Simulation summary

Within r²SCAN with HSE06 band edges, a vacant lanthanum site (Va<sub>La</sub>) in lanthanum tantalum oxide (LaTa<sub>3</sub>O<sub>9</sub>) (space group P2<sub>1</sub>/m) (remark: By its imaginary polar vibration the perfect crystal would distort at 0 K, and these numbers are for the undistorted form) is found to have an unpaired-electron count n<sub>unp</sub> at a net charge of +3 of 0.00, an unpaired-electron count n<sub>unp</sub> at a net charge of +1 of 0.00, an unpaired-electron count n<sub>unp</sub> at a net charge of 0 of 1, an unpaired-electron count n<sub>unp</sub> at a net charge of -2 of 1 and an unpaired-electron count n<sub>unp</sub> at a net charge of -3 of 0.00.
Within r²SCAN on a learned potential's paths, germanium hopping between interstitial positions in barium aluminum germanide (Ba<sub>3</sub>Al<sub>2</sub>Ge<sub>4</sub>) (space group C2/m) (path: the easiest that leads in all three directions) is found to have a 3D migration barrier of 1.09 eV.
Within HSE06, the (011) surface of ZnSO4·H2O (space group C2/c) (ending in O over 2 O, from the bulk band edges) is found to have an electron affinity χ of 2.39 eV.
A (110) slab of calcium zirconium selenide (Ca<sub>6</sub>ZrSe<sub>8</sub>) (space group Fm-3m) (half a layer of Se termination above half a layer of Ca, half a layer of Se and Ca<sub>2</sub>ZrSe<sub>4</sub>, from the bulk band edges) was studied in HSE06, where its ionization potential equals 5.42 eV.
A (22-1) slab of vivianite (Fe<sub>3</sub>(PO<sub>4</sub>)<sub>2</sub>·8H<sub>2</sub>O) (2 H (out of FePOH<sub>2</sub>) termination above H, O<sub>2</sub>H (out of O<sub>3</sub>H<sub>2</sub>), O (out of OH), H (out of OH), OH (out of O<sub>3</sub>H<sub>2</sub>), FePO (out of FePOH<sub>2</sub>) and OH<sub>2</sub>) was studied in r²SCAN+U+rVV10, where its Fe magnetic moment (topmost sites, within atomic spheres) equals 3.40 μ_B.
A substitutional arsenic impurity at the selenium site (As<sub>Se</sub>) in rocksalt MgSe (space group Fm-3m) was studied in r²SCAN with HSE06 band edges (remark: further charges may be stable), where its unpaired-electron count n<sub>unp</sub> at a net charge of +3 equals 0.00, its unpaired-electron count n<sub>unp</sub> at a net charge of +1 equals 0.00, its unpaired-electron count n<sub>unp</sub> at a net charge of 0 equals 1 and its unpaired-electron count n<sub>unp</sub> at a net charge of -1 equals 0.00.
The (100) surface of Ba4In6O13 (space group Iba2) (ending in half a plane of O over O) was studied in r2SCAN, where its surface energy γ equals 0.96 J m⁻².
Within HSE06, C on P's site next to C on P's site in zinc-blende InP (space group F-43m) (remark: shallow levels aren't counted) is found to have a highest stable charge state of 2 e and a lowest stable charge state q<sub>min</sub> of -2 e.
Within r2SCAN, a neutral vacant gold site (Va<sub>Au</sub>) in η-AuSn<sub>4</sub> (space group Ccce) (Au-rich) is found to have an energy of formation with atoms fixed at their unrelaxed positions of 1.32 eV.
A (0001) slab of hexagonal Gd<sub>2</sub>O<sub>3</sub> (space group P-3m1) (O termination above Gd, from the bulk band edges) was studied in r2SCAN, where its ionization potential equals 6.24 eV.
An isolated Mn impurity in zirconium telluride (Zr<sub>3</sub>Te) (space group I-4) was studied in r2SCAN (remark: it replaces Te), where its E<sub>sol</sub> at the solubility limit equals 0.35 eV, its ΔV on adding the solute equals -3.9 Å³ per solute atom and its solute magnetic moment equals 3.5 μ_B.
Within r2SCAN, a (010) slab of Ca<sub>2</sub>BiO<sub>2</sub>(AsO<sub>4</sub>) (space group Cmc2<sub>1</sub>) (2 O termination above OAs) is found to have an outward displacement of the outermost O atoms relative to the slab centre of -0.26 Å.
Within PBE0, a complex of a substitutional yttrium impurity at the hafnium site and a substitutional yttrium impurity at the hafnium site (Y<sub>Hf</sub>–Y<sub>Hf</sub>) in polar orthorhombic HfO<sub>2</sub> (space group Pca2<sub>1</sub>) (remark: the host may rearrange around Y_Hf–Y_Hf(+1)) is found to have a donor level (+1/0) above E<sub>v</sub> of 0.89 eV.
Within r²SCAN+rVV10, copper niobium sulfide (CuNb<sub>2</sub>S<sub>4</sub>) (space group P3m1) is found to have a NN Cu–S separation of 2.18 Å and a NN Nb–S separation of 2.46 Å.
Within r2SCAN, a (001) slab of tetragonal Mo<sub>2</sub>B (half a layer of B termination above 2 Mo) is found to have an isotropic surface stress f (tensile positive) of 2.2 N/m.
A (01-12) slab of skutterudite Co<sub>2</sub>Ge<sub>3</sub>S<sub>3</sub> (space group R-3) (Ge<sub>2</sub>S<sub>2</sub> termination above Co<sub>2</sub>GeS, from the bulk band edges) was studied in HSE06, where its ionization potential equals 4.84 eV.